Simulation summary

LAK on r2SCAN geometries gives an O atom (of a hydroxyl; neighbours Ga at 1.89 Å (which has 4 O), In at 2.33 Å (6 O), In at 2.35 Å (6 O); H at 1.003 Å; 1.0 Å from the defect) at interstitial H (charge +1; as a hydroxyl; nearest metals Ga at 2.3 Å, In at 2.4 Å, Ga at 2.6 Å, In at 3.0 Å and In at 3.4 Å) in amorphous In-Ga mixed oxide with a molar In-to-Ga ratio of 2:1 (remark: such values missed their lab check; a learned potential made the glass; the sign means little, as η is near 1) an oxygen-17 quadrupolar coupling C_Q of -4.74 MHz and an asymmetry parameter of the nuclear quadrupole interaction of 0.80.